{"compound": "Mg₂Ag₆Al", "space_group": "#136", "method": "DFT (r2SCAN)", "ε″ (interband, 0.5 eV)": 93, "ε″ (interband, 0.75 eV)": 60, "ε″ (interband, 1 eV)": 53, "ε″ (interband, 1.25 eV)": 26, "ε″ (interband, 1.5 eV)": 15, "ε″ (interband, 2 eV)": 10}
{"compound": "YSb4Te7", "space_group": "P-3m1", "method": "r2SCAN+rVV10", "ε″ (interband, 0.5 eV)": 24, "ε″ (interband, 0.75 eV)": 7.9, "ε″ (interband, 1 eV)": 8.1, "ε″ (interband, 1.25 eV)": 14, "ε″ (interband, 1.5 eV)": 25, "ε″ (interband, 2 eV)": 35}